Nb1 Ni6 Si1 (space group P6̄m2, #187) | DFT-LDA | formation energy: -0.34 eV/atom
ordered Cd₀.₂Zn₀.₈S₀.₂Se₀.₈ (space group R3m, #160) | r2SCAN meta-GGA | volume: 23.2 Å³/atom
C3 Hf1 Ta1 V1 (space group Imm2, #44) | DFT-LDA | volume: 10.5 Å³/atom
Al1 Nb1 O4 (space group P2/c, #13) | DFT (PBEsol) | lowest optical phonon at the zone centre (negative if imaginary): 152.5 cm⁻¹ | mean electronic relative permittivity: 5.051 | long-wavelength refractive index (mean over directions): 2.248